Simulation summary

At the r²SCAN level, Li(Na) in Na2RbCsS2 (No. 99) (1/8 substitution) shows a lattice constant a of 4.724 Å, a lattice constant c of 7.704 Å, a mean distance from the doped site to its 4 nearest neighbours of 2.706 Å and a change in volume per atom of -1.647 %. At the r²SCAN level, Ga4PAsSb2 (No. 82) shows a lattice constant a of 5.855 Å and a lattice constant c of 11.61 Å. At the r²SCAN level, Hf substituting for Zr in ZrAuZn4 (P6/mmm) (1 in 6) shows a lattice constant a of 4.296 Å, a lattice constant c of 5.981 Å, a mean distance from the doped site to its 14 nearest neighbours of 2.912 Å and a change in volume per atom of -0.207 %. At the HSE level, Ru(Al) in delafossite copper aluminum oxide (No. 166) (1/7 substitution) shows a lattice constant a of 2.894 Å, a lattice constant c of 16.93 Å, a mean distance from the doped site to its 6 nearest neighbours of 2.040 Å and a change in volume per atom of 2.775 %. At the GGA-PBEsol level, Au3Bi5Sb (P31m) shows a lattice constant a of 6.773 Å, a lattice constant c of 5.902 Å, a density of 12.45 g/cm³, a mean distance to the nearest neighbour of 2.865 Å and a shortest distance between two atoms of 2.789 Å. According to r²SCAN, Cu(Pd) in PdFr2Br6 (No. 225) (1/4 substitution) has a lattice constant a of 10.90 Å, a mean distance from the doped site to its 6 nearest neighbours of 2.501 Å and a change in volume per atom of -1.104 %. According to r²SCAN, Sn(Ge) in Si7C5Ge2 (No. 44) (1/4 substitution) has a lattice constant a of 3.112 Å, a lattice constant b of 25.76 Å, a lattice constant c of 4.688 Å, a mean distance from the doped site to its 4 nearest neighbours of 2.650 Å and a change in volume per atom of 6.186 %. At the GGA-PBEsol level, Pd(Co) in Heusler SnCo2Hf (No. 225) (1/16 substitution) shows a lattice constant a of 6.196 Å, a mean distance from the doped site to its 8 nearest neighbours of 2.728 Å and a change in volume per atom of 1.167 %.